Calculated properties

r²SCAN predicts that Co3Hf2Si in P63/mmc has a reflectance (450 nm) of 53 %, a reflectance (550 nm) of 55 %, a reflectance (633 nm) of 59 % and a reflectance (650 nm) of 59 %.

r²SCAN gives V2HgCeO8 in I-4m2 an electrons per atom (filled shells, V 3d) of 2.9, a band centre from the valence band top (filled shells, V 3d) of -2.86 eV, an electrons per atom (filled shells, O 2p) of 4.8 and a band centre from the valence band top (filled shells, O 2p) of -1.87 eV.